First-principles data

HSE06 gives a near-interface Si dangling bond with three Si back-bonds at SiO$_{2}$/Si(001) (0.7 Å into the Si from interface 2, total charge +1, reaction: Si-H → bare Si + H on a nearby anion) (remark: one path at one site in one model; this method missed its lab check) an E$_{TS}$ relative to neutral passivated site + hole at Si VBM of 2.36 eV and a final-state energy relative to the neutral passivated site and a hole at the silicon valence-band edge of 1.96 eV.